SiO2-covered Si3N4, N atom (bonded to 1 H at 1.01 Å and 2 Si at 1.71 to 1.75 Å; 5.1 Å from the defect's centre; 2.9 Å into the amorphous Si3N4 from the other interface) at an N vacancy (charge 0; spin moment 1 μB; 5.8 Å into the amorphous Si3N4 from the interface) in a stack; HSE06 ΔSCF (remark: atoms' shifts narrowly missed their lab check; one small model of the interface; the mean of any spin-split line; atoms move off their sites; a lower structure may be missing); N 1s chemical shift from the average binding energy in the bulk-like region of the amorphous Si3N4 in the absence of the defect: 0.51 eV
GaN, Be_Ga-H_i complex, charge 0, atom: N with 1 Be at 1.70 Å and 3 Ga at 1.95 to 1.97 Å, 1.7 Å from the defect; PBEsol ΔSCF on r2SCAN geometries (remark: such values missed their lab check); N 1s core-electron binding energy shift (ΔCEBE) relative to the pristine lattice: -0.19 eV